{"compound": "Hf2ZrTiSe8", "space_group": "C2/m", "method": "r2SCAN+D3(BJ)", "mixing energy relative to Hf₃TiSe₈ and Zr₃TiSe₈ in the R-3m structure [meV/atom]": 0.433}